Calculated properties

compound & case & theory & remark & result \\
\hline
methylated amorphous SiO2 (a model of SiOCH), with 2.8 Si-CH3 and 1.4 OH per nm² & reaction O-H* + Ru(EtCp)2 → O-Ru(EtCp)* + EtCpH (Ru(EtCp)2 = bis(ethylcyclopentadienyl)ruthenium) at a full inhibitor layer of benzoic acid (bound by PhCOOH + OH* → C7H5O2* + H2O; 0.7 per nm²), 1.45 nm² cell, gas at 10 Pa & transition-state theory on r2SCAN+rVV10 & not checked against measurements; one patch of a glass that a learned potential made; the separated products may be too high; the slab may have a lower form; with estimated vibrations & kB T² d ln k_des/dT for the gaseous product at 250 °C 1.30 eV; log₁₀ of the Arrhenius prefactor for desorption of the gaseous reaction product, in s⁻¹, at 250 °C 19.2; log10 k_des (k_des in s⁻¹) for the gaseous product at 250 °C 6.7 \\
amorphous TiO2 film surface with an areal OH density of 4.1/nm² & reaction O-H* + HfCpCl3 → O-Hf(C5H5)Cl2* + HCl (HfCpCl3 = trichloro(cyclopentadienyl)hafnium), cell footprint 1.46 nm², gas pressure set to 10 Pa & transition-state theory on HSE06-D3(BJ)//r2SCAN+rVV10 & not checked against measurements; one patch of a glass that a learned potential made; with estimated vibrations & kB T² d ln k_des/dT for the gaseous product at 250 °C 0.46 eV; log10 k_des (k_des in s⁻¹) for the gaseous product at 250 °C 11.5 \\
amorphous Al2O3 film surface with an areal OH density of 7.2/nm² & reaction C6H6O3P* + H* → C6H6 + HO3P* at a full inhibitor layer of phenylphosphonic acid (bound by PhPO3H2 + OH* → PC6H6O3* + H2O; 3.6 per nm²), surface cell area 1.11 nm² & transition-state theory on optB88-vdW//r2SCAN+rVV10 & r2SCAN+rVV10 missed its lab check on layers' densities and losses; one patch of a glass that a learned potential made; the slab has a lower form & kB T² d ln k_des/dT for the gaseous product at 250 °C 0.56 eV; log10 k_des (k_des in s⁻¹) for the gaseous product at 250 °C 9.6 \\
amorphous Si3N4 (4.3 NH2/nm², 4.3 NH/nm²) after the reaction Mo(cht)(CO)3 → Mo(cht)(CO)2* + CO & reaction Mo(cht)(CO)2* + H2 → Mo(cht)(CO)2(H2) (which leaves the surface), cell footprint 1.16 nm², gas pressure set to 10 Pa & transition-state theory on optB88-vdW//r2SCAN+rVV10 & not checked against measurements; its edge-sharing tetrahedra may be unusually reactive; one patch of a glass that a learned potential made; the slab has a lower form & kB T² d ln k_des/dT for the gaseous product at 250 °C 0.64 eV; log10 k_des (k_des in s⁻¹) for the gaseous product at 250 °C 11.4 \\